{"formula": "rock-salt germanium(II) selenide", "sg": "Fm-3m", "xc": "r²SCAN+rVV10", "net magnetization [Bohr magnetons per atom]": 0.00}
{"formula": "WRe2N", "sg": "P-6m2", "xc": "GGA-PBEsol", "bulk elastic modulus [GPa]": 400}
{"formula": "lanthanum pyrosilicate(100)", "sg": "Pnma", "xc": "r²SCAN", "surface energy [J m⁻²]": 0.83}
{"formula": "CaAgI3(01-15)", "sg": "R-3", "xc": "r²SCAN", "surface energy [J m⁻²]": 0.11}
{"formula": "Mg2Hf2OHF13", "sg": "P1", "xc": "r²SCAN+rVV10", "bulk elastic modulus [GPa]": 54}
{"formula": "KNa2AlF6", "sg": "R3", "case": "(01-12) surface", "xc": "r²SCAN", "surface energy [J m⁻²]": 0.55}
{"formula": "M'-yttrium orthotantalate(010)", "sg": "P2/c", "xc": "r²SCAN", "ionisation energy [eV]": 7.87}
{"formula": "TiSiTe(001)", "sg": "I4/mmm", "xc": "r²SCAN+rVV10", "surface energy [J m⁻²]": 0.22}
{"formula": "YbBe8As2P4", "sg": "Immm", "xc": "r²SCAN", "net magnetization [Bohr magnetons per atom]": 0.00}
{"formula": "CoFe2TcO6", "sg": "R3", "xc": "r²SCAN+U", "formation energy [eV per atom]": -1.63}
{"formula": "SrMn3O4", "sg": "P2/m", "xc": "HSE", "calculated minimum vertical gap between the valence and conduction bands [eV]": 2.60, "calculated density [g/cm^3]": 5.31, "energy relative to competing phases [meV/atom]": 133}
{"formula": "MoSi2-type Zr2Pd", "xc": "r²SCAN", "calculated band gap [eV]": 0.00}
{"formula": "Sr3LaO4", "sg": "Pm-3m", "xc": "r²SCAN, from the optical spectrum", "conduction-electron plasma energy [eV]": 3.71}
{"formula": "ordered Sb2Te0.5Se2.5(100)", "sg": "P21/m", "xc": "r²SCAN+rVV10", "surface energy [J m⁻²]": 0.21}
{"formula": "In8SnO8", "sg": "Fm-3m", "xc": "r²SCAN", "width of the hyperbolic energy window [eV]": 0.00, "smallest eigenvalue of the plasma frequency tensor [eV]": 2.68, "ratio of the second-largest to the largest principal plasma energy": 1, "localised surface plasmon Q factor (−ε_1/ε_2) for 633 nm light": 0.00, "difference in %R between polarizations (λ = 633 nm) [points]": 0}
{"formula": "Na3AgAu2Se3", "sg": "P21/m", "xc": "r²SCANh", "remark": "without LO-TO splitting", "ω_max(Γ) [cm⁻¹]": 246}
{"formula": "ordered Ga0.5Al0.5Sb", "sg": "P-4m2", "xc": "DD-RSH-CAM with spin-orbit coupling", "calculated energy by which the lowest direct gap exceeds the band gap with the DD-RSH-CAM functional [eV]": 0.17}
{"formula": "ReRuB2", "sg": "P-6m2", "xc": "r²SCAN", "formation energy [eV per atom]": -0.29}
{"formula": "Ta2FeNi4", "sg": "C2/m", "xc": "Meep, on r²SCAN", "wire-grid polarizer extinction ratio at 365 nm [dB]": 40.2, "optical transmission through the wire-grid polarizer (WGP) at 365 nm [%]": 64}
{"formula": "marcasite iron ditelluride", "measured": "density = 8.094 g/cm³ (300 K), cohesive energy = 3.02 eV per atom (atomization enthalpy at 298 K, from formation enthalpy)", "xc": "r²SCAN", "calculated density [g/cm^3]": 8.12, "energy relative to competing phases [meV/atom]": 25, "E_coh per atom [eV per atom]": 3.13}
{"formula": "BeMoOF4", "sg": "P4/n", "xc": "r²SCAN+U+rVV10", "volume [Å³/atom]": 11.4}
{"formula": "TbScGeSiH2", "sg": "Amm2", "xc": "r²SCAN", "calculated density [g/cm^3]": 6.00, "energy relative to competing phases [meV/atom]": 44, "total DOS at the Fermi energy [per eV per atom]": 0.17}
{"formula": "Na5AgP6O18", "sg": "P1", "xc": "DD-r²SCANH with spin-orbit coupling", "offset of the lowest direct gap above the band gap computed with DD-r²SCANH [eV]": 0.10}
{"formula": "ordered GaSb0.5P0.5", "sg": "I-42d", "xc": "HSE", "volume [Å³/atom]": 24.2}